Computed values

YNi2Si2 (space group I4/mmm), (100) surface, 5.9 Å film / PBE (remark: doubtful: it includes the strain energy of another functional's geometry) / surface energy 1.81 J/m²
rock salt ZrN (space group Fm-3m), (110) surface, 6.4-Å-thick slab / PBEsol / surface energy 2.95 J/m²
BaSi (space group Cmcm), (001) surface, 10.4 Å film / SCAN (remark: doubtful: it includes the strain energy of another functional's geometry) / surface energy 0.57 J/m²
galena (PbS) (space group Fm-3m), (001) surface, 18.0 Å film / PET-OMat-S (machine-learned potential) / surface energy 0.15 J/m²
Ca2Zn2S3Se (space group P3m1), (11-20) surface, 10.4 Å film / r2SCAN (remark: doubtful: it includes the strain energy of another functional's geometry) / surface energy 0.34 J/m²
thortveitite-type Sc₂Si₂O₇, (110) surface, 10.2-Å-thick slab / rigid-ion Morse (force field) / surface energy 1.15 J/m²
rock salt InN, (001) surface, 14.0-Å-thick slab / WC (remark: doubtful: it includes the strain energy of another functional's geometry) / surface energy 0.93 J/m²
tetragonal TiTaC₂ (space group P4/mmm), (110) surface, 8.8-Å-thick slab / r2SCAN (remark: doubtful: it includes the strain energy of another functional's geometry) / surface energy 1.65 J/m²
Ni3Al2Sb2 (space group Cm), (010) surface, 7.9 Å film / PBE / surface energy 1.10 J/m²
CuPt-ordered InGaAs2 (space group R3m), (11-20) surface, 4.2 Å film / PBE / surface energy 0.37 J/m²
lautite (CuAsS), (010) surface, 3.8-Å-thick slab / r2SCAN (remark: doubtful: it includes the strain energy of another functional's geometry) / surface energy 0.42 J/m²
Ru2CuAl (space group Pmn21), (100) surface, 6.5 Å film / MACE-MPA-0 (machine-learned potential) / surface energy 1.68 J/m²